Calculated properties

## Li<sub>2</sub>Mg<sub>2</sub>CO (R3m)
DFT-PBEsol results
volume: 11.3 Å³/atom

## AuNi<sub>2</sub>Sn (Ama2)
DFT-PBE results
computed band gap: 0.00 eV